| formula | space group | case | experimental value | functional | remark | result |
|---|---|---|---|---|---|---|
| CdTiBr₆ | R3̄ | - | - | DFT-PBEsol | - | theoretical band gap 1.14 eV |
| Y3AlSe2 | C2/m | - | - | rMS-RPBEl | - | density of electronic states g(E) within roughly 0.4 eV on either side of the Fermi level 0.254 states/eV per atom |
| Pd₂PtAg | P4/mmm | - | - | EAM (force field) | - | frequency of the lowest Γ-point optical mode (negative values denote imaginary frequencies) 78.06 cm-1 |
| trirutile MgBi₂O₆ | - | (001)-plane biaxial strain: +1% | MgBi2O6 (P42/mnm): band gap 1.8 eV (approximate, n-type conducting) | BEEF-vdW | doubtful: the k-points may have missed a band edge, or a crossing of bands | theoretical smallest valence-to-conduction band gap at the same k-point 0.449 eV |
| Pb6S5 | C2/m | -1% biaxial strain in the (001) plane | - | PET-OMAD-S (machine-learned potential) | - | frequency of the lowest Γ-point optical mode (negative values denote imaginary frequencies) 35.66 cm-1 |
| Ti₃Ir₂NiAl₃ | P6̄2m | - | - | hybrid DFT (HSE06) | - | elastic stiffness coefficient c33 307.7 GPa; elastic stiffness coefficient c44 117.4 GPa; Poisson's ratio (Voigt–Reuss–Hill average) 0.266; polycrystalline longitudinal sound velocity 6.253 km/s; speed of sound (shear waves, polycrystal) 3.533 km/s; Debye temperature from elastic constants 478.8 K |
| scheelite LuNbO₄ | - | - | - | DFT (r2SCAN) | - | cell parameter a 5.134 Å; c-axis length 10.82 Å; calculated density 7.731 g/cc; mean nearest-neighbour distance 1.944 Å; average distance from Nb to its 4 nearest neighbors 1.876 Å |
| Si3Sb4 | P63/m | - | - | r²SCAN+SOC | doubtful | density of electronic states g(E) within roughly 0.4 eV on either side of the Fermi level 0.273 states/eV per atom |
| AgPt₂Zn | I4̄m2 | - | - | TM | - | density of electronic states g(E) within roughly 0.2 eV on either side of the Fermi level 0.543 states/eV per atom; mean Fermi velocity ⟨v_F⟩ 4.734 10⁵ m/s |
| AlInGa2N2As2 | Pm | +1.5% biaxial strain in the (001) plane | - | hybrid DFT (HSE06) | - | volume per atom 17.6 Å^3/atom |
| PtPdPb₄ | P4/mmm | - | - | HISS | - | density of electronic states g(E) within roughly 0.2 eV on either side of the Fermi level 0.385 states/eV per atom |
| Cd₅ZnSeS₃Te₂ | Cm | (010)-plane biaxial strain: -1% | - | DFT (r2SCAN) | - | theoretical band gap 1.02 eV |
| Al3P2As | Imm2 | at 3 GPa | - | DD-r²SCANH | - | theoretical smallest valence-to-conduction band gap at the same k-point 2.444 eV |
| SnSi₅C₆ | P31m | - | - | DFT-PBEsol | - | m_h* (harmonic average over directions) 0.671 m₀; Hill-averaged shear modulus G_H 161.6 GPa; Hill Young's modulus E_H 384.2 GPa; elastic stiffness coefficient c11 447.8 GPa; elastic stiffness coefficient c12 108.0 GPa |
| La2MnO4 | I4/mmm | at 16 GPa | - | r²SCAN+rVV10 | - | highest spin moment of any atom 2.764 μB |
| Ti₂MoC₂Si | P3m1 | - | - | DFT-PBEsol | - | elastic stiffness coefficient c33 387.0 GPa; elastic stiffness coefficient c44 172.1 GPa; Poisson's ratio (Voigt–Reuss–Hill average) 0.248; polycrystalline longitudinal sound velocity 8.298 km/s; speed of sound (shear waves, polycrystal) 4.805 km/s; Debye temperature from elastic constants 699.4 K |
| In₄GaP₅ | I4̄ | -3% [100] uniaxial strain | - | DFT-PBEsol | - | volume per atom 24.0 Å^3/atom |
| Pt₃RhCu₂Al₆ | I4mm | (001)-plane biaxial strain: +2% | - | N12 | - | volume per atom 14.0 Å^3/atom |
| MgCd₂STe₂ | Cm | - | - | DFT (r2SCAN) | - | Debye temperature from elastic constants 190.0 K |
| RbGeH3 | R3m | - | - | DFT (r2SCAN) | - | ΔH_f -0.16 eV atom⁻¹ |
| Li₂TiO₃ | Cmmm | keeping the Li₂ZrO₃ lattice | - | WC | - | theoretical band gap 1.64 eV |
| KMgRhH₆ | F4̄3m | - | - | mBEEF | doubtful | m_h* (harmonic average over directions) 2.200 m₀ |
| BeCuAgGeS₄ | I4̄ | - | - | SG4 | - | ΔH_f -0.40 eV atom⁻¹ |
| SiSTe | R3̄m | (0001)-plane biaxial strain: +0.75% | - | HSE06+D3(BJ) | - | density of electronic states g(E) within roughly 0.2 eV on either side of the Fermi level 0.250 states/eV per atom |